a-SiO₂ slab with 4.1 surface OH per nm², reaction O-H* + Hf(NMe2)4 → O-Hf(NMe2)3* + HNMe2 (Hf(NMe2)4 = tetrakis(dimethylamido)hafnium) at a full inhibitor layer of butyltrihydroxysilane (bound by Si(nBu)(OH)3 + H* → SiC4H11O2* + H2O; 2.8 per nm²), 1.45 nm² cell by optB88-vdW//r2SCAN+rVV10 (remark: not checked against measurements; an unconfirmed saddle; one patch of a glass that a learned potential made; the slab has a lower form) => energy of the transition state with respect to the separated reactants -0.70 eV, activation barrier relative to the adsorbed state 0.95 eV
a-TiO₂ slab with 4.1 surface OH per nm², reaction O-H* + MoO2Cl2 → O-MoO2Cl* + HCl at a full inhibitor layer of ethanol (bound by EtOH + OH* → C2H5O* + H2O; 4.1 per nm²), less one molecule per cell,, 1.46 nm² cell by optB88-vdW//r2SCAN+rVV10 (remark: not checked against measurements; from a constrained structure, not a true saddle; one patch of a glass that a learned potential made; the products lie above the transition state) => energy of the transition state with respect to the separated reactants -0.28 eV, transition-state energy difference between the inhibited and uninhibited surfaces (inhibited − uninhibited, each at its best site) 0.50 eV
a-Si₃N₄ with 4.3 NH₂/nm² and 4.3 NH/nm², reaction N-H* + MoCl5 → N-MoCl4* + HCl at a full inhibitor layer of pivalic acid (bound by tBuCOOH + NH2* → C5H9O2* + NH3; 3.4 per nm²), 1.16 nm² cell by optB88-vdW//r2SCAN+rVV10 (remark: not checked against measurements; from a constrained structure, not a true saddle; its edge-sharing tetrahedra may be unusually reactive; one patch of a glass that a learned potential made; the slab has a lower form) => energy of the transition state with respect to the separated reactants 5.06 eV, activation barrier relative to the adsorbed state 5.75 eV, transition-state energy difference between the inhibited and uninhibited surfaces (inhibited − uninhibited, each at its best site) 6.08 eV
pristine Ru(0001), reaction Ru(tmm)(CO)3 → Ru(tmm)(CO)2* + CO* (Ru(tmm)(CO)3 = tricarbonyl(trimethylenemethane)ruthenium) at a full inhibitor layer of iodoethane (bound by EtI → C2H4* + I* + ½ H2; 2.5 per nm²), 1.57 nm² cell by r2SCAN+rVV10 (remark: not checked against measurements; from a constrained structure, not a true saddle; the inhibitors move aside, over an unknown barrier; the top may be a constrained point on the way into the layer) => energy of the transition state with respect to the separated reactants 0.56 eV, transition-state energy difference between the inhibited and uninhibited surfaces (inhibited − uninhibited, each at its best site) 4.50 eV
TiN(111), with a full layer of O in the places of the next N, and H on one O in three, carrying the product of O-H* + RuO4 → O* and (RuO4·H)*, reaction RuO3(OH)* + H2 → RuHO2(OH)2*, 0.93 nm² cell by r2SCAN+rVV10 (remark: not checked against measurements; the reference surface relaxed to a lower form) => energy of the transition state with respect to the separated reactants 0.00 eV, adsorbed-product state energy with respect to the isolated reactants -1.34 eV
pristine W(110), reaction MoOCl4 → MoOCl3* + Cl* at a full inhibitor layer of bis(dimethylamino)dimethylsilane (bound by SiMe2(NMe2)2 → SiC4H12N* + C2H6N*; 1.3 per nm²), 1.48 nm² cell by optB88-vdW//r2SCAN+rVV10 (remark: not checked against measurements; from a constrained structure, not a true saddle) => energy of the transition state with respect to the separated reactants -4.10 eV
hydroxylated m-ZrO₂(-111) (4.5 bridging OH nm⁻²), reaction O-H* + HfCl4 → O-HfCl3* + HCl (first ligand exchange), 1.33 nm² cell by HSE06-D3(BJ)//r2SCAN+rVV10 (remark: r2SCAN+rVV10 missed its lab check on barriers) => ETS − E(separated reactants) -2.65 eV, reverse barrier relative to an intermediate state 1.03 eV, energetic span of the reaction path, desorption included (largest rise from any state to a later one) 1.38 eV
OH/H-terminated Si(100)-(2×1) (one of each per dimer, all OH on the same side of the dimer row), reaction O-[C3H9Si]* + Ru(EtCp)2 → O-Ru(EtCp)* + [C3H9Si]EtCp (Ru(EtCp)2 = bis(ethylcyclopentadienyl)ruthenium) at a full inhibitor layer of (dimethylamino)trimethylsilane (bound by SiMe3(NMe2) + H* → SiC3H9* + C2H7N; 3.4 per nm²), less one molecule per cell,, 1.18 nm² cell by HSE06-D3(BJ)//r2SCAN+rVV10 (remark: not checked against measurements; from a constrained structure, not a true saddle) => energy of the transition state with respect to the separated reactants 4.17 eV, activation barrier relative to the adsorbed state 5.17 eV
pristine Mo(110), reaction Mo(NtBu)2(NMe2)2 → Mo(NtBu)(NMe2)2* + NtBu* (Mo(NtBu)2(NMe2)2 = bis(tert-butylimido)bis(dimethylamido)molybdenum) at a full inhibitor layer of (dimethylamino)trimethylsilane (bound by SiMe3(NMe2) → SiC5H14N* + ½ H2; 2.0 per nm²), 1.54 nm² cell by optB88-vdW//r2SCAN+rVV10 (remark: not checked against measurements; from a constrained structure, not a true saddle; its electronic state is in doubt; the inhibitors move aside, over an unknown barrier) => energy of the transition state with respect to the separated reactants 3.15 eV, activation barrier relative to the adsorbed state 4.39 eV, transition-state energy difference between the inhibited and uninhibited surfaces (inhibited − uninhibited, each at its best site) 7.37 eV
a-Al₂O₃ slab with 7.2 surface OH per nm², reaction O-H* + HBpin → O-B(pin)* + H2 (HBpin = pinacolborane), 1.11 nm² cell by ωB97M-V//r2SCAN+rVV10 (remark: r2SCAN+rVV10 missed its lab check on barriers; a higher saddle may lie on the way; one patch of a glass that a learned potential made; other bonds change too; the slab has a lower form) => energy of the transition state with respect to the separated reactants -0.30 eV
a-HfO₂ slab with 6.7 surface OH per nm², reaction Ru(tmm)(CO)3 → Ru(tmm)(CO)2* + CO (Ru(tmm)(CO)3 = tricarbonyl(trimethylenemethane)ruthenium) at a full inhibitor layer of 3-hexyne (bound by hexyne + H* → C6H11*; 2.5 per nm²), less one molecule per cell,, 1.19 nm² cell by r2SCAN+rVV10 (remark: not checked against measurements; one patch of a glass that a learned potential made) => energy of the transition state with respect to the separated reactants 1.25 eV, activation barrier relative to the adsorbed state 2.04 eV, transition-state energy difference between the inhibited and uninhibited surfaces (inhibited − uninhibited, each at its best site) 0.54 eV, adsorbed-product state energy with respect to the isolated reactants 1.06 eV, overall reaction energy, separated reactants to separated products 1.18 eV